Computed values

r²SCAN+rVV10 gives Sc2VTe5 (space group P-1) a density ρ of 5.57 g/cm³, a decomposition energy ΔEd (compound minus competing phases) of 93 meV atom⁻¹, an energy of cohesion of 4.25 eV per atom and a DOS at the Fermi level of 0.35 per eV per atom.

r²SCAN predicts that Ga2RhV (space group P4/mmm) has a formation enthalpy of -0.45 eV per atom.

MS2 predicts that Pt3Zr (space group R-3m) has a density ρ of 17.60 g/cm³ and a DOS at the Fermi level of 0.13 per eV per atom.

r²SCAN gives CCrTi3 (space group P4/nmm) (remark: the magnetic order is undecided) a net magnetization of 0.00 μB/atom.

r²SCAN+U gives Li7Mn9O32Rh7 (space group R3m) (element: Li) an average binding energy per Li atom of 4.57 eV, an average potential vs. Li metal for complete Li removal of 4.57 V, a volume change upon lithium uptake relative to the lithium-free structure of 0.1 %, an E_hull of the fully Li-depleted phase (that phase excluded from the hull) of 163 meV atom⁻¹ and a max. strain at 100% Li removal of 0.2 %.

HSE predicts that YRuO4 (space group P21/c) has a formation enthalpy of -2.13 eV per atom.

r²SCAN gives the (111) facet of Mn3Sc2Si (space group C2) a surface energy of 1.69 J m⁻².

r²SCAN+rVV10 gives Mg5P2Te2 (space group P-4m2) a calculated band gap Eg of 2.35 eV.

r²SCAN gives Be3HfMn2 (space group P6/mmm) (no spin) an average volume per atom of 11.3 Å³ per atom.

r²SCAN predicts that CrS (space group P63/mmc) has a density ρ of 4.35 g/cm³, a decomposition energy ΔEd (compound minus competing phases) of 9 meV atom⁻¹, an energy of cohesion of 4.11 eV per atom and a DOS at the Fermi level of 0.37 per eV per atom. In experiments on CrS (phase not stated), the density is 4.09 g/cm³ and the cohesive energy is 824 kJ/mol (heats of formation).

r²SCAN+rVV10 predicts that NbSbSe4 (space group P-6m2) has an average volume per atom of 24.5 Å³ per atom.

r²SCAN+rVV10 predicts that ordered Mg0.25Cd0.75Te (space group P-43m) has a G of 13 GPa and a Young modulus of 36 GPa.